Simulation summary

HgPdP2O7 (space group C2/c) was studied in r2SCAN, where its CBM effective mass equals 1.80 m_e.

Within r2SCAN+rVV10, orthorhombic K2Pa2S5 (space group Cmce, #64) is found to have a CBM effective mass of 7.30 m_e.

Within r2SCAN, rhombohedral AsF6In (space group R-3, #148) is found to have a CBM effective mass of 0.84 m_e.

monoclinic Ag3P11 (space group Cm, #8) was studied in r2SCAN, where its CBM effective mass equals 0.62 m_e.